With optB88-vdW//r²SCAN+rVV10, we obtain for the reaction Ru(C6H6)(chd) → Ru(C6H6)* + chd (Ru(C6H6)(chd) = (benzene)(1,3-cyclohexadiene)ruthenium) at a full inhibitor layer of acetylacetone (enol) (bound by Hacac + NH2* → C5H7O2* + NH3; 3.4 per nm²) on a-Si3N4 with 4.3 NH2/nm² and 4.3 NH/nm² (1.16 nm² supercell) (remark: not checked against measurements; a structure isn't fully relaxed; from a constrained structure, not a true saddle; its edge-sharing tetrahedra may be unusually reactive; one patch of a glass that a learned potential made; other bonds change too; the slab has a lower form) a transition-state energy (relative to the separated reactants) of 6.50 eV, an activation barrier (from the adsorbed state) of 7.26 eV and a shift of the transition-state energy by the inhibitor (inhibited less uninhibited surface, each at its best site) of 5.05 eV.

With HSE06-D3(BJ)//r²SCAN+rVV10, we obtain for the reaction O-H* + HfCpCl3 → O-HfCl3* + CpH (HfCpCl3 = trichloro(cyclopentadienyl)hafnium) at a full inhibitor layer of acetic acid (bound by AcOH + OH* → C2H3O2* + H2O; 3.4 per nm²) on amorphous SiO2 surface bearing 4.1 OH groups per nm² (1.45 nm² supercell) (remark: not checked against measurements; one patch of a glass that a learned potential made; the slab has a lower form) a transition-state energy (relative to the separated reactants) of 1.65 eV, an activation barrier (from the adsorbed state) of 2.63 eV, a shift of the transition-state energy by the inhibitor (inhibited less uninhibited surface, each at its best site) of 1.63 eV, a reaction energy (from the separated reactants to the adsorbed products) of -0.62 eV and a reaction energy (from the separated reactants to the separated products) of 0.12 eV.

Calculations on the reaction Ru(chd)(CO)3 → Ru(chd)(CO)2* + CO* (Ru(chd)(CO)3 = tricarbonyl(1,3-cyclohexadiene)ruthenium) at a full inhibitor layer of ethanol (bound by EtOH → C2H5O* + ½ H2; 5.7 per nm²) on clean (0001) surface of ruthenium (1.57 nm² supercell) with optB88-vdW//r²SCAN+rVV10 (remark: not checked against measurements; the inhibitors move aside, over an unknown barrier; the top may be a constrained point on the way into the layer) yield a transition-state energy (relative to the separated reactants) of 0.24 eV and a shift of the transition-state energy by the inhibitor (inhibited less uninhibited surface, each at its best site) of 3.47 eV.